KRbZrCl₄Br₂ (No. 82) | GGA-PBEsol | energy of mixing from Rb2ZrCl4Br2 and K2ZrCl4Br2 in the I4/m structure 0.963 meV/atom